{"formula": "La4SiO8", "sg": "Pnma", "case": "electrons", "xc": "r2SCAN + spin-orbit coupling", "remark": "The electrons are so heavy that they may hop rather than move in bands, which the calculation assumes", "Seebeck coefficient at 300 K and a carrier concentration of 1e+18 cm⁻³ [μV/K]": -730, "Seebeck coefficient at 300 K and a carrier concentration of 1e+19 cm⁻³ [μV/K]": -532, "Seebeck coefficient at 300 K and a carrier concentration of 1e+20 cm⁻³ [μV/K]": -333, "Seebeck coefficient at 300 K and a carrier concentration of 1e+21 cm⁻³ [μV/K]": -139}
{"formula": "SrGeIrO₆", "sg": "P3̄1c, trigonal", "xc": "DFT (r2SCAN)", "zz component of the Ir electric-field-gradient tensor in its principal axis system [×10²¹ V/m²]": 5.26, "iridium electric field gradient (EFG) asymmetry parameter": 0.18, "magnitude of the Ir quadrupole coupling constant [MHz]": 104, "Ir NQR frequency ν_NQR (highest line) [MHz]": 52.2}